DFT results

HSE06+D3(BJ) run on C7H3F2N (P21/m) finished: wavenumber of the lowest-lying optical phonon at the Brillouin zone centre (negative if imaginary) = 31.57 1/cm
PET-OMAD-S (machine-learned potential) run on Zr8In4Cd3Ga (I4/mmm), -0.5% axial strain in the [001] direction finished: V/N = 20.5 Å3/atom